DFT results

Calculations on the rhombohedral PtAgCu2(11-20) surface [#166] (slab thickness = 5.4 Å) with EAM (force field) yield an E_surf of 1.85 J/m2.